Simulation summary

Q: What does DFT (PBE) give for rhombohedral AlGaO$_{3}$ (space group #155) (remark: doubtful: it includes the strain energy of another functional's geometry)?
A: The formation enthalpy is -2.37 eV/atom.

Q: What does SevenNet-l3i5+D3(BJ) (machine-learned potential) give for an atomically thin sheet of monoclinic SnPb$_{3}$O$_{4}$ (space group #6) (layer count 1)?
A: The formation enthalpy is -1.12 eV/atom.